## double perovskite Ba2ScNbO6
MACE-MPA-0 (machine-learned potential) results
shear modulus (Hill average): 86.11 GPa
Young's modulus (Hill average): 215.6 GPa
Poisson's ratio (Hill average): 0.252
longitudinal speed of sound in a polycrystal: 6.663 km/s
transverse speed of sound in a polycrystal: 3.837 km/s
elastic Debye temperature: 521.0 K

## Hf2TiNb3N6 (P3m1, trigonal)
PET-OMAD-S (machine-learned potential) results
shear modulus (Hill average): 149.9 GPa
Young's modulus (Hill average): 381.3 GPa
elastic constant C11: 461.4 GPa
elastic constant C12: 154.8 GPa
elastic constant C13: 214.4 GPa
elastic constant C33: 415.6 GPa